- gaseous GaMe(SH), name: methyl(sulfanyl)gallium: ωB97M-V//ωB97X-D3(BJ) Ga 4s component of the MO hosting the attached electron after geometry relaxation of the anion 34 %, Ga 4p component of the MO hosting the attached electron after geometry relaxation of the anion 28 %, C 2p component of the MO hosting the attached electron after geometry relaxation of the anion 14 %, S 3p component of the MO hosting the attached electron after geometry relaxation of the anion 12 %, residual weight of the relaxed anion's extra-electron orbital after projecting out the occupied free-atom shells 7 %, rms radius of the added electron's orbital at the anion equilibrium geometry 2.2 Å
- gaseous GaCl(NH2)2, name: diamidochlorogallium: ωB97M-V//ωB97X-D3(BJ) Ga 4s component of the MO hosting the attached electron after geometry relaxation of the anion 29 %, Ga 4p component of the MO hosting the attached electron after geometry relaxation of the anion 28 %, N 2p component of the MO hosting the attached electron after geometry relaxation of the anion 18 %, Cl 3p component of the MO hosting the attached electron after geometry relaxation of the anion 8 %, residual weight of the relaxed anion's extra-electron orbital after projecting out the occupied free-atom shells 11 %, rms radius of the added electron's orbital at the anion equilibrium geometry 2.1 Å